Simulation summary

rigid-ion Morse (force field) predicts that ordered Sn₀.₅Ge₀.₅O₂ [Cmmm, no. 65] (biaxial ε∥ = +1%, (001) plane) has a ΔE vs. the undeformed cell of 3.087 meV/atom and a mean in-plane normal stress in the tension-positive convention of 4.580 GPa.
SevenNet-l3i5 (machine-learned potential) predicts that Ba1 Cu1 O3 Sr1 [Imm2, no. 44] (-2.25% (001) biaxial strain, out-of-plane dimension fixed) has a ΔE vs. the undeformed cell of 10.89 meV/atom and a mean in-plane normal stress in the tension-positive convention of -5.041 GPa.
PET-OMAD-S (machine-learned potential) gives In1 N3 Sc1 Y1 [P3̄m1, no. 164] (+3% (0001) biaxial strain, out-of-plane dimension fixed) a ΔE vs. the undeformed cell of 28.82 meV/atom and a mean in-plane normal stress in the tension-positive convention of 11.45 GPa.
PBE+D3(BJ) gives ordered MoSe₁.₅Te₀.₅ [P3m1, no. 156] (biaxial ε∥ = -2%, (0001) plane) a ΔE vs. the undeformed cell of 11.45 meV/atom and a mean in-plane normal stress in the tension-positive convention of -4.427 GPa.
GFN1-xTB (tight binding) gives ScTi3C4 [Cmmm] (-1.5% biaxial strain in the (010) plane) a ΔE vs. the undeformed cell of 6.244 meV/atom and a mean in-plane normal stress in the tension-positive convention of -7.021 GPa.
PBEsol gives delafossite CuRhO₂ [R3̄m, no. 166] (biaxial ε∥ = -1.5%, (0001) plane) a ΔE vs. the undeformed cell of 3.808 meV/atom and a mean in-plane normal stress in the tension-positive convention of -3.275 GPa.
PET-OMat-S (machine-learned potential) predicts that C2 Nb1 Sc1 [R3̄m, no. 166] (biaxial ε∥ = -1%, (112̄0) plane) has a ΔE vs. the undeformed cell of 3.648 meV/atom and a mean in-plane normal stress in the tension-positive convention of -4.968 GPa.
LDA predicts that O6 Pb2 Ti1 Zr1 [Pmm2, no. 25] (biaxial ε∥ = -0.5%, (100) plane) has a ΔE vs. the undeformed cell of 0.497 meV/atom and a mean in-plane normal stress in the tension-positive convention of -1.155 GPa.
PET-MAD-S 1.6 (machine-learned potential) gives Cu3 In1 O2 [P2, no. 3] (biaxial ε∥ = +1.2%, (001) plane) a ΔE vs. the undeformed cell of 0.606 meV/atom and a mean in-plane normal stress in the tension-positive convention of 0.491 GPa.
PBEsol predicts that In1 N2 Y1 [C2/m, no. 12] (under uniaxial strain of +1% in the [100] direction) has a ΔE vs. the undeformed cell of 1.054 meV/atom and a uniaxial tensile stress (negative in compression) of 2.613 GPa.
PET-OMAD-S (machine-learned potential) predicts that RuRh [C2] (-1% biaxial strain in the (010) plane) has a ΔE vs. the undeformed cell of 5.423 meV/atom and a mean in-plane normal stress in the tension-positive convention of -6.625 GPa.
BLYP predicts that γ-CuBr [F4̄3m, no. 216] (under uniaxial strain of -0.8% in the [110] direction) has a ΔE vs. the undeformed cell of 0.166 meV/atom and a uniaxial tensile stress (negative in compression) of -0.230 GPa.
rigid-ion Morse (force field) predicts that O6 Sn1 Sr2 Ti1 [Fm3̄m, no. 225] (+1% (110) biaxial strain, out-of-plane dimension fixed) has a ΔE vs. the undeformed cell of 3.003 meV/atom and a mean in-plane normal stress in the tension-positive convention of 3.686 GPa.
PET-OMAD-S (machine-learned potential) predicts that stannite Cu₂CdSnTe₄ (biaxial ε∥ = +1.2%, (001) plane) has a ΔE vs. the undeformed cell of 1.199 meV/atom and a mean in-plane normal stress in the tension-positive convention of 0.552 GPa.
PET-OMat-S (machine-learned potential) gives ordered Mg₀.₅Zn₀.₅O [P4/mmm, no. 123] (+3% [110] uniaxial strain, lateral dimensions fixed) a ΔE vs. the undeformed cell of 5.679 meV/atom and a uniaxial tensile stress (negative in compression) of 5.784 GPa.
PBEsol predicts that 3C-Ag (+3% [110] uniaxial strain, lateral dimensions fixed) (remark: doubtful) has a ΔE vs. the undeformed cell of 5.669 meV/atom.
LDA gives 1T-HfSe₂ [P3̄m1, no. 164] (biaxial ε∥ = -1%, (0001) plane) a ΔE vs. the undeformed cell of 2.497 meV/atom and a mean in-plane normal stress in the tension-positive convention of -1.457 GPa.
PET-MAD-S 1.6 (machine-learned potential) gives ordered Ta₀.₅Nb₀.₅W [P2/m, no. 10] (under uniaxial strain of -1% in the [100] direction) a ΔE vs. the undeformed cell of 1.117 meV/atom and a uniaxial tensile stress (negative in compression) of -2.152 GPa.
PET-OMat-S (machine-learned potential) gives Ga1 In2 P3 [P3m1, no. 156] (biaxial ε∥ = +1%, (0001) plane) a ΔE vs. the undeformed cell of 2.032 meV/atom and a mean in-plane normal stress in the tension-positive convention of 1.307 GPa.
PET-OMAD-S (machine-learned potential) predicts that an atomically thin sheet of ordered Sn₀.₅Ge₀.₅Se (biaxially strained in plane by +4%) has a ΔE vs. the undeformed cell of 21.68 meV/atom and an average in-plane stress (tensile positive) of 1.757 N/m.
MACE-MPA-0 (machine-learned potential) gives Nb1 O5 Ta1 [Pm, no. 6] (under uniaxial strain of -1% in the [001] direction) (remark: doubtful) a ΔE vs. the undeformed cell of 0.724 meV/atom and a uniaxial tensile stress (negative in compression) of -1.453 GPa.
MACE-MPA-0 (machine-learned potential) gives ordered Si₀.₂₅Ge₀.₇₅ [P3m1, no. 156] (biaxial ε∥ = -0.75%, (0001) plane) a ΔE vs. the undeformed cell of 1.397 meV/atom and a mean in-plane normal stress in the tension-positive convention of -1.337 GPa.
LAK predicts that Cl6 Ge1 K2 Sn1 [Pm, no. 6] (biaxial ε∥ = -1.5%, (100) plane) has a ΔE vs. the undeformed cell of 1.335 meV/atom and a mean in-plane normal stress in the tension-positive convention of -0.394 GPa.
LDA predicts that ordered ZnSe₀.₄Te₀.₆ [I4̄m2, no. 119] (+3% [001] uniaxial strain, lateral dimensions fixed) has a ΔE vs. the undeformed cell of 5.530 meV/atom and a uniaxial tensile stress (negative in compression) of 2.279 GPa.
PBEsol gives Ga3AlAs4 [Pm] (+1% biaxial strain in the (001) plane) a ΔE vs. the undeformed cell of 2.244 meV/atom and a mean in-plane normal stress in the tension-positive convention of 1.576 GPa.
PBE predicts that ordered AlAs₀.₂₅P₀.₇₅ [P4̄3m, no. 215] (biaxial ε∥ = +1.5%, (111) plane) has a ΔE vs. the undeformed cell of 5.082 meV/atom and a mean in-plane normal stress in the tension-positive convention of 2.516 GPa.
MACE-MPA-0 (machine-learned potential) predicts that cubic BaF₂ (biaxial ε∥ = -1%, (110) plane) has a ΔE vs. the undeformed cell of 1.158 meV/atom and a mean in-plane normal stress in the tension-positive convention of -0.893 GPa.
PBEsol predicts that ferroelectric orthorhombic HfO₂ (biaxial ε∥ = +1.2%, (001) plane) (remark: doubtful) has a ΔE vs. the undeformed cell of 4.372 meV/atom.
PET-MAD-S 1.6 (machine-learned potential) predicts that cubic Hf3N4 [I-43d] (+2% biaxial strain in the (111) plane) has a ΔE vs. the undeformed cell of 6.344 meV/atom and a mean in-plane normal stress in the tension-positive convention of 4.138 GPa.
GFN1-xTB (tight binding) predicts that ordered In₀.₆Ga₀.₄P [I4̄m2, no. 119] (under uniaxial strain of +1.2% in the [100] direction) has a ΔE vs. the undeformed cell of 0.903 meV/atom and a uniaxial tensile stress (negative in compression) of 0.982 GPa.
EAM (force field) predicts that Fe7 Ni1 [P6̄m2, no. 187] (-3% [0001] uniaxial strain, lateral dimensions fixed) has a ΔE vs. the undeformed cell of 3.981 meV/atom and a uniaxial tensile stress (negative in compression) of -4.518 GPa.
MACE-MPA-0 (machine-learned potential) gives hexagonal MnNiGe [P63/mmc] (-3% uniaxial strain along [1-100]) a ΔE vs. the undeformed cell of 7.564 meV/atom and a uniaxial tensile stress (negative in compression) of -6.427 GPa.